Compound	Space group	Case	Theory	Remark	Change in the work of rigid separation from the pure host value, per lithium atom [eV]	Theoretical cohesive strength for rigid-block separation [GPa]	Relative shift of the maximum traction from the pure-crystal value [%]
Mo	No. 229	cleavage through a sheet of Li on Mo sites in the (100) plane, 2.52 Li atoms/nm² (1 per 4 primitive surface cells), charge-neutral supercell, cleaved between atomic layers 1.58 Å apart	r²SCAN	not checked against measurements; r2SCAN probably overstates the clean faces' magnetism	-2.78	37.8	-11.9